Calculated properties

the free ion's multiplets predicts that the terbium copper telluride TbCuTe2 [P3m1] has an effective paramagnetic moment μ_eff of the isolated f-electron ion at 300 K of 9.7 μB.
the free ion's multiplets predicts that the potassium uranium sulfide KUS2 [R-3m] has an effective paramagnetic moment μ_eff of the isolated f-electron ion at 300 K of 3.8 μB.
the free ion's multiplets predicts that the thulium bismuth oxide TmBiO3 [R-3] has an effective paramagnetic moment μ_eff of the isolated f-electron ion at 300 K of 7.6 μB.